Computed values

We ran GGA-PBE on a sheet of HfZr3S12 (remark: doubtful: it includes the strain energy of another functional's geometry) and found that its heat of formation is -1.2 eV/atom.